## Ga₃AsTe₂Se (space group Cm)
r2SCAN+rVV10 and r2SCAN results
elastic constant (C11): 99.1 GPa
elastic constant (C12): 12.6 GPa
elastic constant (C13): 22.8 GPa
elastic constant (C22): 95.6 GPa
elastic constant (C23): 23.9 GPa
elastic constant (C33): 74.4 GPa

## WMoSe4 (space group P-6m2)
r2SCAN+rVV10 and r2SCAN results
elastic constant (C11): 193 GPa
elastic constant (C12): 46.0 GPa
elastic constant (C13): 13.7 GPa
elastic constant (C33): 43.6 GPa
elastic constant (C44): 14.2 GPa

## magnesium indium aluminum oxide (MgInAlO₄) (space group P4₁22)
r2SCAN results
elastic constant (C11): 316 GPa
elastic constant (C12): 82.4 GPa
elastic constant (C13): 157 GPa
elastic constant (C33): 221 GPa
elastic constant (C44): 120 GPa
elastic constant (C66): 41.3 GPa

## ZnNi2IrO6 (space group R3)
r2SCAN+U and HSE06 results
elastic constant (C15): -12.4 GPa

## RhSbTe (space group P2₁3)
r2SCAN results
elastic constant (C11): 236 GPa
elastic constant (C12): 52.5 GPa
elastic constant (C44): 62.1 GPa

## CaAlSiN3 (space group P21)
r2SCAN results
elastic constant (C46): -8.7 GPa

## GeSiO₄ (space group I4̄)
r2SCAN results
elastic constant (C11): 72.8 GPa
elastic constant (C12): -19.2 GPa
elastic constant (C13): 22.0 GPa
elastic constant (C33): 69.8 GPa
elastic constant (C44): 22.4 GPa
elastic constant (C66): 23.8 GPa

## Al₂SbP (space group P4̄m2)
r2SCAN+rVV10 and r2SCAN results
elastic constant (C11): 134 GPa
elastic constant (C12): 28.5 GPa
elastic constant (C13): 52.9 GPa
elastic constant (C33): 108 GPa
elastic constant (C44): 50.4 GPa
elastic constant (C66): 27.8 GPa